* C13H20ClGaN2O2 (No. 2): HSE theoretical minimum direct energy gap 3.92 eV, theoretical E_g (with SOC) 3.92 eV
* cesium samarium terbium telluride (Cs3SmTb2Te6) (No. 12): r²SCAN+rVV10 (remark: 4f levels left out) theoretical minimum direct energy gap 2.07 eV, theoretical E_g (with SOC) 1.20 eV, theoretical smallest direct gap including spin–orbit coupling (SOC) 1.93 eV
* TlNdS2 (R-3m): HSE (remark: 4f levels left out) theoretical minimum direct energy gap 3.00 eV, theoretical E_g (with SOC) 2.15 eV, theoretical smallest direct gap including spin–orbit coupling (SOC) 2.98 eV
* Ba3GeN (No. 12): HSE theoretical minimum direct energy gap 0.63 eV, theoretical E_g (with SOC) 0.40 eV
* Zr-Cr-Ru-Al compound ZrCrRuAl (No. 216): r²SCAN theoretical minimum direct energy gap 0.33 eV
* strontium scandium gallium oxide (Sr2ScGaO5) (No. 36): HSE theoretical minimum direct energy gap 4.93 eV, theoretical E_g (with SOC) 4.93 eV
* SrEuF4 (P4/mmm): HSE theoretical minimum direct energy gap 2.65 eV
* ordered W0.5Mo0.5TeSe (No. 164): r²SCAN+rVV10 theoretical minimum direct energy gap 0.74 eV, theoretical E_g (with SOC) 0.65 eV